Simulation summary

- amorphous HfO2-ZrO2-Al2O3 (43.3 mol% ZrO2 and 11.1 mol% Al2O3, balance HfO2): r2SCAN+rVV10 (remark: a learned potential made the glass) density 6.86 g/cm³